Simulation summary

Formula, Symmetry, System, Functional, Remark, Result
α-cristobalite SiO2(101) with a single-silanol density of 4.9 nm⁻², -, "band of the O-H stretch of hydrogen-bonded OH bonded to Si (one mode per cell) at the reacting site after the step O-SiMe3* + MoO2Cl2 → O-MoO2Cl* + SiMe3Cl (earlier: SiMe3(NMe2) binds at O-H and loses NMe2 as HNMe2), 1.6 nm² surface cell", r2SCAN+rVV10, such values missed their lab check in r2SCAN+rVV10; the product may have lower forms; rough for a hydrogen-bonded group, Morse estimate of the anharmonic vibrational wave number 3334 1/cm
cubic carbon (C), "Fd-3m, cubic", "nearest-neighbor S_C–S_C pair, charge -1, spin 1/2, about Cs symmetry, nucleus: C with 4 C at 1.54 to 1.56 Å, 3.97 Å from the atom with the most spin", PBEsol on HSE06 geometries, -, isotropic ¹³C hyperfine coupling constant 20.8 MHz; axial component b of the carbon-13 hyperfine tensor (A∥ = a + 2b) 1.66 MHz; local spin population from Voronoi analysis 0.014 electrons
O vacancy with added H and OH near the interface of SiO2 on Si0.75Ge0.25(001) strained to Si, -, at a depth of 0.3 Å in the Si0.75Ge0.25 from interface 1, r2SCAN, one site in one model; this method missed its lab check, "relaxed O-H bond length, charge 0 0.967 Å; harmonic O-H stretch wavenumber, charge state 0 3733 1/cm; anharmonic ν̃(O–H) stretch, charge state 0 3550 1/cm; harmonic O–D stretching frequency, charge state 0 2718 1/cm; anharmonic ν(O-D), q = 0 2620 1/cm"
tetragonal dititanium nitride (Ti2N), "P4_2/mnm, tetragonal", "yttrium diffusion via vacancies, replacing titanium, with a titanium-site vacancy as its partner", RPBE on r2SCAN geometries, not checked against measurements; activation energies built on it missed their lab check, E_m along [001] 2.29 eV; upper bound on the migration barrier for three-dimensional diffusion 2.41 eV; energy of the highest solute–vacancy exchange transition state above the lowest-energy solute–vacancy pair 1.03 eV
Cl at the coincidence interface of W(001) with TiN(001), -, "one solute atom per 0.80 nm², matched at 8:9 surface cells, rotated by 45°, TiN strained by -0.2% and -0.2%", r2SCAN, "this method missed its lab check; an idealized interface, with no sites tried inside the TiN; a lower, rearranged form isn't counted", "Rice-Wang change in cleavage work per impurity atom (negative when embrittling), impurity left on the W side of the cleaved interface -3.83 eV; change in work of separation per unit area (solute on the W fracture surface) -0.76 J/m²"
otherwise H-covered Si(110), -, "band of the Si-Cl stretch of Cl bonded to Si (mixed with the motion of the slab's own bonds; one mode per cell) at the reacting site after the step BCl3(g) → BCl2* + Cl* (at two bonded surface atoms (bare Si and bare Si)), 1.3 nm² cell", r2SCAN+rVV10, the product may have lower forms, harmonic wavenumber 510 1/cm; harmonic frequency of the deuterated isotopologue (D replacing H) 511 1/cm
symmetric [1-10] tilt boundary Σ19 (116) with Sn solute in its core in body-centred cubic Mo, -, 1.63 solute atoms/nm², r2SCAN, this method missed its lab check, "minimum segregation energy over all sites, relative to the most stable bulk Mo site (negative if bound) -1.16 eV"
B-niobium pentoxide, "C2/c, monoclinic", "point defect As_O, 8f position, CN = 2 (Nb), average neighbour distance 1.94 Å", DD-RSH-CAM, this charge state isn't settled, "shortest As–O separation, defect charge +7 1.78 Å; magnitude of the As displacement from its lattice site for defect charge +7 2.15 Å"